First-principles data

BaSrTiS₄ (P2₁/m), Bi at the Sr position, site fraction 1/4 by r²SCAN -> net spin moment of the cell 0.996 μB, largest spin moment on one atom 0.405 μB
LT-TiPtGe, Br at the Ge position, site fraction 1/8 by SCAN+rVV10 (remark: doubtful) -> net spin moment of the cell 0.499 μB, largest spin moment on one atom 0.055 μB
two-layer pseudowollastonite (calcium metasilicate), Pt at the Si position (site 1 of 2), site fraction 1/6 by r2SCAN+rVV10 -> net spin moment of the cell 2 μB, largest spin moment on one atom 0.630 μB
cadmium stannate (Pbam), vanadium at the Sn position, site fraction 1/4 by rVV10+U -> net spin moment of the cell 0.999 μB, largest spin moment on one atom 1.013 μB
NaSnF2Cl (P21/m), neutral Cl vacancy, 30-atom cell by r2SCAN+D3(BJ)-ATM -> net spin moment of the cell 1 μB, largest spin moment on one atom 0.105 μB
lanthanum ferrite (Pnma), N at the O position (5-fold site), site fraction 1/24 by HSEsol -> net spin moment of the cell 39 μB, largest spin moment on one atom 4.099 μB
LiLa₂FeO₆ (R3̄), Ag at the Li position, site fraction 1/4 by PBEsol+SOC (remark: not the ground state) -> net spin moment of the cell 11.98 μB, largest spin moment on one atom 2.276 μB, largest orbital moment on one atom, in size 0.025 μB
GaPO₂S₂ (P1), Sb at the S position (site 1 of 2), site fraction 1/12 by r2SCAN+rVV10 -> net spin moment of the cell 1 μB, largest spin moment on one atom 0.325 μB
uranium diantimonide (P4/nmm), P at the Sb position (5-fold site), site fraction 1/16 by r²SCAN (remark: doubtful: the result may have an error that comes from the set-up or the analysis) -> net spin moment of the cell 0.214 μB
BiSb₃Se₄Te₂, Br at the Te position (next to 1 Bi and 5 Sb) in a sheet, site fraction 1/4 by r²SCAN (remark: doubtful) -> net spin moment of the cell 0.333 μB, largest spin moment on one atom 0.031 μB
LiNbO2 (P63/mmc), Ru substituting for Li, 1 in 8 by r²SCAN -> net spin moment of the cell 1 μB, largest spin moment on one atom 0.685 μB
Ag₃PSe₄ (Pmn2₁), Fe at the P position, site fraction 1/4 by LDA -> net spin moment of the cell 3.019 μB, largest spin moment on one atom 2.816 μB
thorium(IV) nitride (R3̄m), neutral vacant Th site (6-fold site), 28-atom supercell by GGA-PBEsol (remark: doubtful) -> net spin moment of the cell 0.175 μB, largest spin moment on one atom 0.018 μB
TiSn₃S₈ (P3̄m1), N at the S position (site 3 of 4), site fraction 1/24 by r2SCAN+rVV10 -> net spin moment of the cell 1 μB, largest spin moment on one atom 0.589 μB
Sc₃NO₃ (P2₁/m), C at the N position, site fraction 1/4 by LDA -> net spin moment of the cell 0.993 μB, largest spin moment on one atom 0.433 μB
YSc₄InN₆ (Pm), neutral vacant Sc site (site 4 of 4), 24-atom supercell by OFR2 (remark: doubtful: the moment doesn't fit the electron count, so bands are partly filled on this k-mesh) -> net spin moment of the cell 1.455 μB, largest spin moment on one atom 0.335 μB
Li₃ScB₂O₆ (P2₁/c), Zn at the B position, site fraction 1/8 by LDA -> net spin moment of the cell 1 μB, largest spin moment on one atom 0.343 μB
barium titanate (C222₁), Sc at the Ti position (site 2 of 2), site fraction 1/6 by GGA-PBEsol -> net spin moment of the cell 0.933 μB, largest spin moment on one atom 0.159 μB
ordered Ga₀.₂Al₀.₈As₀.₄Sb₀.₆ (R3m), Zn at the Ga position, dopant: Zn, 25% by EV93 (remark: doubtful: the moment doesn't fit the electron count, so bands are partly filled on this k-mesh) -> net spin moment of the cell 0.566 μB, largest spin moment on one atom 0.051 μB
LaMnF₅ (C2/c), neutral vacant F site (next to 1 La and 1 Mn), 28-atom supercell by HSE12 (remark: not the ground state; doubtful: the run may have ended in a false, metastable or unconverged electronic or spin state) -> net spin moment of the cell 19 μB
Co₃Pd (P4/mmm), neutral vacant Pd site, 32-atom supercell by HSE -> net spin moment of the cell 49.84 μB, largest spin moment on one atom 2.178 μB
BiAt (C2/m), Pb at the Bi position (5-fold site), site fraction 1/12 by rVV10 (remark: doubtful) -> net spin moment of the cell 0.496 μB, largest spin moment on one atom 0.123 μB
tetracalcium trialuminate (I4̄3m), Ti at the Ca position, site fraction 1/8 by r²SCAN -> net spin moment of the cell 2 μB, largest spin moment on one atom 1.468 μB
LiLa2MoO6 (P21/c), neutral Mo vacancy, 40-atom cell by r²SCAN -> net spin moment of the cell 2 μB